## Na2CaAl2SiO4(PO4)2 (Cc), interstitial Na
r²SCAN results
binding energy of one added Na atom: -1.24 eV
volume that one added Na atom takes up: 12.3 Å³
voltage for one added Na atom: -1.24 V
change of the cell's net moment with one Na atom added: 1 μB

## NaGaSi₂O₆ (Pbca), point defect Naᵢ
BEEF-vdW results
binding energy of one added Na atom: -1.79 eV
voltage for one added Na atom: -1.79 V
volume that one added Na atom takes up: 24.2 Å³
voltage at which the first Na enters: -1.79 V

## Na₇Y₂(P₃O₁₀)(P₂O₇)₂ (P2/c), point defect Naᵢ
r²SCAN results
binding energy of one added Na atom: -1.44 eV
volume that one added Na atom takes up: 12.9 Å³
voltage for one added Na atom: -1.44 V
change of the cell's net moment with one Na atom added: 0.00 μB
voltage at which the first Na enters: -1.44 V

## Na2SiO3 (Pnma), interstitial Na
r²SCAN results
binding energy of one added Na atom: -1.67 eV
voltage for one added Na atom: -1.67 V
volume that one added Na atom takes up: 67.8 Å³